Simulation summary

| crystal | method | remark | result |
|---|---|---|---|
| Ti diffusion along the Σ5(310)[001] STGB in fcc Rh | RPBE | the same calculation in r2SCAN missed its lab check; may depend on the cell's width | activation energy for migration of the Ti interstitial or interstitialcy along [001] 0.39 eV; activation energy for migration of the Ti interstitial or interstitialcy along [1-30] 0.44 eV |
| Ti diffusion along the Σ13 (31-40)[0001] symmetric tilt grain boundary in hcp Ru | r²SCAN | this method missed its lab check; may depend on the cell's width | activation energy for migration of the Ti interstitial or interstitialcy along [5-720] 2.44 eV |